ωB97X-D3(BJ) run on gaseous SnH2(NHMe2)⁻, doublet, in loosely held pieces, anion of: (dimethylamine)dihydridotin finished: ZPE = 2.815 eV